Simulation summary

[ωB97M-V/SMD//B3LYP-D4 with no outer waters] aqueous [Cr(C2H3O2)(H2O)5]²⁺, octahedral, quartet, ligand bound by 1 carboxyl O; ligand, in any protonation state: acetate: Wiberg bond order between chromium and the coordinated carboxyl oxygen = 0.50, WBI_min(Cr–OH2) = 0.30, largest Cr–O(water) Wiberg bond index = 0.40